Simulation summary

[r2SCAN] Ta3IrAl2C [Fd-3m]: permittivity at 633 nm (ε1) = 0.33, permittivity at 633 nm (ε2) = 21